Simulation summary

crystal, space group, system, functional, remark, result
gaseous Mo(NtBu)Br2, -, name: dibromo(tert-butylimido)molybdenum, ωB97M-V//ωB97X-D3(BJ), not checked against measurements, vertical ionization energy 8.18 eV; adiabatic ionization energy 7.90 eV; vertical electron affinity 1.57 eV
Cu2O(100) with 5.6 bridging OH per nm² (a model of copper's native oxide), -, "reaction RuCp2 → C10H9Ru* + H* (by C-H scission, and then H2O leaves to the gas, taking the surface's OH with it; RuCp2 = bis(cyclopentadienyl)ruthenium), 1.43 nm² cell, gas at 10 Pa", transition-state theory on optB88-vdW//r²SCAN+rVV10, r2SCAN+rVV10 missed its lab check on sticking probabilities; a lower path may exist, Arrhenius activation energy of the reaction from the adsorbed state (250 °C) 1.43 eV; log10 of the rate constant of the reaction from the adsorbed state in s⁻¹ (250 °C) -1.0; log10 of the reverse rate constant in s⁻¹ (250 °C) 10.5; log10 of the reaction probability per collision (250 °C) -10.1
amorphous 2:1:2 indium-gallium-zinc oxide, -, "Zn atom (bonded to 4 O at 1.89 to 1.99 Å), defect-free, melt-quenched sample 4", LAK on r²SCAN geometries, such values missed their lab check; a learned potential made the glass, quadrupole coupling C_Q of ⁶⁷Zn 22.3 MHz
an extra Al atom in amorphous Al3O3N, -, "charge +1, mean over cells", r²SCAN, a learned potential made the glass, Bader charge of Al (at the start of migration) 2.07 e; net spin moment (at the start of migration) 0 μB; distance from Al to its nearest atom (at the start of migration) 1.81 Å; strain energy of the glass (at the start of migration) 6.18 eV
first transition state in the aqueous cleavage of the Si-Ge bond of Si(OSiH3)(GeH3)2-GeH3 (a cluster model of SiGe under its native oxide) by water, -, "3 further explicit waters, in pure water, direct path with no adduct; at this point: Si-O forms, Si-Ge breaks and H transfer", ωB97M-V/SMD//B3LYP-D4, -, Si-Ge Wiberg bond order (bond to the leaving group) 0.56; intrinsic atomic orbital charge on the central Si 0.93 e; intrinsic atomic orbital charge on the leaving Ge -0.14 e; Si-O Wiberg bond order (forming bond) 0.46
amorphous 3:1:2 indium-gallium-zinc oxide, -, "O atom (bonded to 2 In and 2 Zn at 1.97 to 2.21 Å), defect-free, melt-quenched sample 5", r²SCAN with semicore states, such values missed their lab check; a learned potential made the glass, quadrupole coupling C_Q of ¹⁷O -1.67 MHz
ZnAg2Mg, "Fm-3m, No. 225", r²SCAN geometry, LAK + Boltzmann transport with a constant relaxation time, the same calculation in r2SCAN missed its lab check on Hall coefficients for a constant mean free path, ordinary weak-field Hall coefficient at 295 K (negative if electron-like) 0.187 ×10⁻¹⁰ m³/C
the aqueous cleavage of the Si-O bond of Si(OH)3-OSi(OH)3 (a cluster model of SiO2) by HF with H3O⁺, -, "3 further explicit waters, etchant at 1 mol/L, its parts already together, associative path", ωB97M-V/SMD//B3LYP-D4, this method missed its lab check; the change with temperature is unreliable, "Gibbs energy barrier at 80 °C (largest rise from the reactants or any minimum reached first) 70.4 kJ/mol; log10 of the Eyring rate per bond in s⁻¹ (80 °C, 1 mol/L of preassociated etchant) 2.5"
amorphous HfF4, -, "ligand transfer F* + BCl3 → Cl* + BFCl2, which hands Cl to a top Hf atom (originally bonded to 6 F), 1.39 nm² supercell", RPBE//r²SCAN+rVV10, r2SCAN+rVV10 missed its lab check on barriers; a ligand has nearly transferred in the adsorbed state; a lower path may exist; much of the barrier may be the way back from a partly reacted state; one site of one small amorphous model; this method's largest rise lies between other states, activation barrier (from the adsorbed state) -0.04 eV
adsorbate-free monoclinic WO3(001) surface, -, "ordered monolayer of the sulfonic acid C4H10O3S (R-SO3H → RSO3* + H*, R = butyl, H* on a surface anion), packing density 3.69 molecules/nm², 2 per supercell", rev-vdW-DF2, "protons moved, so the layer isn't quite the equation's product", number of gauche bonds in the tails 1 per cell; mean number of bonds to the surface 1 per molecule; mean bond length from the molecule's O to the surface's W 2.19 Å
OH-terminated amorphous InGaZnO4 (6.9 OH nm⁻²), -, "MoO2Cl2 adsorbed, supercell area 1.16 nm², p_gas = 10 Pa", transition-state theory on HSE06-D3(BJ)//r²SCAN+rVV10, not checked against measurements; one patch of a glass that a learned potential made; the adsorbed molecule has a nearly broken bond; the slab has a lower form, "log10 of the equilibrium fractional coverage by the intact molecule, ignoring reactions (250 °C) 0.0"
dimerized Si(100)-(2×1) with one terminal Si-I bond per dimer atom, -, "etch step (*Si)2(*SiI)SiI + HI(g) → (*Si)(*SiI)SiI2 + *SiH (HI breaking the Si-Si back bond), cell area 1.18 nm²", r²SCAN+rVV10, "includes the strain of a crowded layer; its k-points omit Γ, so the gap may be too wide", "highest occupied level of the slab (before the step, relative to vacuum) -5.53 eV; lowest unoccupied level of the slab (before the step, relative to vacuum) -4.13 eV"
bare Cu(111), -, "reaction HfCl4 → HfCl3* + Cl* at a full inhibitor layer of diethyl sulfide (bound by Et2S → C4H9S* + ½ H2; 2.7 per nm²), 1.48 nm² cell", optB88-vdW//r²SCAN+rVV10, "not checked against measurements; the inhibitors move aside, over an unknown barrier", reaction energy (from the separated reactants to the adsorbed products) -0.53 eV
gas-phase dissociative ionization e⁻ + InMeBr → InBr⁺ + CH3 + 2 e⁻, -, -, B2GP-PLYP-D3(BJ)//ωB97X-D3(BJ), not checked against measurements, thermochemical threshold energy at 0 K 9.74 eV
amorphous In-Ga oxide (In:Ga = 1:1), -, "Ga atom (bonded to 5 O at 1.84 to 2.20 Å), defect-free, quenched sample 3", r²SCAN, such values missed their lab check; a learned potential made the glass, quadrupole coupling C_Q of ⁷¹Ga -18.6 MHz; field-gradient asymmetry η 0.43
clean Ni(111), -, "ordered monolayer of the thiol C4H10S (R-SH → RS* + ½ H2, R = butyl), packing density 5.5 molecules/nm², 2 per supercell", optB88-vdW on rev-vdW-DF2 geometries, not checked against measurements, "reaction energy per molecule (from the uncoated surface and the gas, negative if favourable) -1.99 eV"
amorphous Si3N4 with 4.3 NH2 and 4.3 NH per 100 Å² of surface, -, "reaction N-H* + Hf(MeCp)2Me(OMe) → N-Hf(MeCp)2(OMe)* + CH4 (Hf(MeCp)2Me(OMe) = methoxo(methyl)bis(methylcyclopentadienyl)hafnium) at a full inhibitor layer of acetylacetone (enol) (bound by Hacac + NH2* → C5H7O2* + NH3; 3.4 per nm²), supercell area 1.16 nm², p_gas = 10 Pa", transition-state theory on ωB97M-V//r²SCAN+rVV10, "not checked against measurements; from a constrained structure, not a true saddle; its edge-sharing tetrahedra may be unusually reactive; one patch of a glass that a learned potential made; the slab has a lower form; with estimated vibrations", log10 of the rate constant of the reaction from the adsorbed state in s⁻¹ (250 °C) -65.6
Al(110) + 6.7 N/nm² (adsorbed on the bare surface), -, "removal of one surface atom as Al(g), 0.90 nm² supercell", RPBE//r²SCAN+rVV10, "not checked against measurements; a rebuilt layer, which a real surface needn't reach; an upper bound", "removal energy (at the easiest site found, with any ligands taken from the surface) 3.51 eV"
"thermal ALD of CoAl on Al/Co-terminated CoAl(110) from Co(iPr-dad)2, then Al(CH3)3, then H2", -, "doses: 10 Pa for 2 s then 100 Pa for 10 s then 100 Pa for 10 s, with 5 s purges, iPr-dad: 1,4-diisopropyl-1,4-diazabutadiene", a mean-field microkinetic model on r²SCAN+rVV10//rev-vdW-DF2 (worse than guessing on published processes), "this model missed its lab check; the model has no sink for the precursor's carbon, so any that stays limits growth; the slab's lower magnetic state isn't used; self-limited growth, off the film's composition, with solid Al4C3 favoured", net Al growth per cycle (400 °C) 5.0 atoms/nm²; net Co growth per cycle (400 °C) 0.54 atoms/nm²
α-AlF3(01-12) with a single AlF3 ad-unit, -, "ligand transfer F* + AlCl2(CH3) → Cl* + AlFCl(CH3), which hands Cl to the added Al atom (originally bonded to 5 F), 1.92 nm² supercell", RPBE//r²SCAN+rVV10, not checked against measurements, "adsorption energy before reaction (negative if bound) -1.02 eV; reaction energy (from the separated reactants to the separated products) 0.34 eV; reaction energy (from the separated reactants to the adsorbed products, before desorption) -0.14 eV; desorption energy of the gaseous product 0.48 eV; reaction energy (from the separated reactants to the separated products, in the surface's lowest form found) 0.08 eV"
an extra O atom in amorphous WSi2, -, mean over cells, r²SCAN on a learned potential's geometries, "a learned potential made the glass; too high, as those sites weren't relaxed in DFT", median energy of its other sites above the most stable 2.34 eV
gaseous IrF(NH2)⁻, -, "triplet, anion of: amidofluoroiridium", PBE0-D3(BJ)//ωB97X-D3(BJ), "the singlet is spin-contaminated, so the true gap may differ much", electronic energy of the singlet relative to the triplet 0.16 eV
"polar orthorhombic (Pca21) ZrO2 with Y on 3.12% of the cation sites, Sc on 3.12% of the cation sites and compensating vacancies on 1.56% of the O sites", -, "stress-free, one quasi-random Zr30YScO63 cell, single domain, axis 1 the long one and 3 along the polarization as counted from fluorite", LDA, not checked against measurements, elastic constant C44 80 GPa; elastic constant C55 84 GPa; elastic constant C66 117 GPa
cobalt monosilicide (CoSi), "P2_13, No. 198", "randomly distributed Si_Co substitutional defects, 12.0 defects per 100 lattice sites, i.e. 24% of the Co sublattice", PBEsol, "the lattice partly rebuilt itself on relaxing; a cell changed shape, which a film might not allow; not fully relaxed", "root-mean-square displacement of the atoms from their lattice sites 0.73 Å; largest principal strain against the perfect crystal at equal volume (in any cell, uncertain by up to 2 points) 8.7 %"